LaMnCuC (P4/nmm, No. 129)
functional: DFT (r2SCAN)
EFG Vzz (C): -0.19 ×10²¹ V/m²
EFG asymmetry parameter η at the C site: 0.00

RbK2BiI6 (R3, No. 146)
functional: r²SCAN+rVV10
EFG Vzz (Rb): 1.40 ×10²¹ V/m²
EFG asymmetry parameter η at the Rb site: 0.00
magnitude of e²qQ/h at the Rb site: 4.53 MHz
highest NQR transition frequency for Rb: 2.27 MHz
EFG Vzz (Bi): -0.62 ×10²¹ V/m²
EFG asymmetry parameter η at the Bi site: 0.00

Fr3CrF7 (Pbam)
functional: r²SCAN+U
EFG Vzz (Cr): 11.0 ×10²¹ V/m²
EFG asymmetry parameter η at the Cr site: 0.00
magnitude of e²qQ/h at the Cr site: 39.9 MHz
highest NQR transition frequency for Cr: 20.0 MHz

Sr2Pt4GaAs3 (P-4m2, No. 115)
functional: DFT (r2SCAN)
EFG Vzz (Sr): -1.19 ×10²¹ V/m²
EFG asymmetry parameter η at the Sr site: 0.36
magnitude of e²qQ/h at the Sr site: 8.77 MHz
highest NQR transition frequency for Sr: 1.45 MHz
EFG Vzz (Ga): -4.46 ×10²¹ V/m²
EFG asymmetry parameter η at the Ga site: 0.00

Ba12Au6Sb (Im-3, No. 204)
functional: DFT (r2SCAN)
EFG Vzz (Ba): 4.02 ×10²¹ V/m²
EFG asymmetry parameter η at the Ba site: 0.48
magnitude of e²qQ/h at the Ba site: 22.9 MHz
highest NQR transition frequency for Ba: 11.9 MHz
EFG Vzz (Sb): 0.00 ×10²¹ V/m²

CuScTeO6 (P42nm, No. 102)
functional: DFT (r2SCAN)
EFG Vzz (Cu): 0.78 ×10²¹ V/m²
EFG asymmetry parameter η at the Cu site: 0.38
magnitude of e²qQ/h at the Cu site: 4.15 MHz
highest NQR transition frequency for Cu: 2.12 MHz
EFG Vzz (Sc): 2.14 ×10²¹ V/m²
EFG asymmetry parameter η at the Sc site: 0.53

Ag8InGa2 (C2/m, No. 12)
functional: DFT (r2SCAN)
EFG Vzz (In): -1.47 ×10²¹ V/m²
EFG asymmetry parameter η at the In site: 0.41
magnitude of e²qQ/h at the In site: 27.4 MHz
highest NQR transition frequency for In: 4.50 MHz
EFG Vzz (Ga): -2.26 ×10²¹ V/m²
EFG asymmetry parameter η at the Ga site: 0.29

Sr5SnS6 (C2/m, No. 12)
functional: r²SCAN+rVV10
EFG Vzz (Sn): 0.049 ×10²¹ V/m²
EFG asymmetry parameter η at the Sn site: 0.62

monoclinic CuF2
functional: DFT (r2SCAN)
EFG Vzz (Cu): -19.3 ×10²¹ V/m²
EFG asymmetry parameter η at the Cu site: 0.06
magnitude of e²qQ/h at the Cu site: 103 MHz
highest NQR transition frequency for Cu: 51.5 MHz
EFG Vzz (F): 11.5 ×10²¹ V/m²
EFG asymmetry parameter η at the F site: 0.81

V6CrMn (Amm2)
functional: DFT (r2SCAN)
EFG Vzz (Cr): -1.01 ×10²¹ V/m²
EFG asymmetry parameter η at the Cr site: 0.02
magnitude of e²qQ/h at the Cr site: 3.68 MHz
highest NQR transition frequency for Cr: 1.84 MHz
EFG Vzz (Mn): -0.61 ×10²¹ V/m²
EFG asymmetry parameter η at the Mn site: 0.25

SrIrSb2 (Cmcm)
functional: r²SCAN+rVV10
EFG Vzz (Sr): 1.44 ×10²¹ V/m²
EFG asymmetry parameter η at the Sr site: 0.15
magnitude of e²qQ/h at the Sr site: 10.6 MHz
highest NQR transition frequency for Sr: 1.77 MHz

BaHfOS2 (P4/mmm, No. 123)
functional: DFT (r2SCAN)
EFG Vzz (S): -4.79 ×10²¹ V/m²
EFG asymmetry parameter η at the S site: 0.41
magnitude of e²qQ/h at the S site: 8.04 MHz
highest NQR transition frequency for S: 4.13 MHz

Cs3CaHg2Br9 (P-3m1)
functional: r²SCAN+rVV10
EFG Vzz (Ca): 0.09 ×10²¹ V/m²
EFG asymmetry parameter η at the Ca site: 0.00
magnitude of e²qQ/h at the Ca site: 0.089 MHz
highest NQR transition frequency for Ca: 0.019 MHz

Sc4C2O (R-3m)
functional: DFT (r2SCAN)
EFG Vzz (C): 0.46 ×10²¹ V/m²
EFG asymmetry parameter η at the C site: 0.00
EFG Vzz (O): -1.55 ×10²¹ V/m²
EFG asymmetry parameter η at the O site: 0.00
magnitude of e²qQ/h at the O site: 0.958 MHz
highest NQR transition frequency for O: 0.287 MHz

KVMoF6 (P312, No. 149)
functional: r²SCAN+U
EFG Vzz (F): 6.24 ×10²¹ V/m²
EFG asymmetry parameter η at the F site: 0.99

BaLa2F8 (C2/m, No. 12)
functional: DFT (r2SCAN)
EFG Vzz (Ba): -13.8 ×10²¹ V/m²
EFG asymmetry parameter η at the Ba site: 0.57
magnitude of e²qQ/h at the Ba site: 78.6 MHz
highest NQR transition frequency for Ba: 41.4 MHz
EFG Vzz (La): 6.02 ×10²¹ V/m²
EFG asymmetry parameter η at the La site: 0.39